Formula	Space group	Method	Average volume per atom [Å³/atom]
ScZrIr₂	P4/mmm, no. 123	OFR2	17.0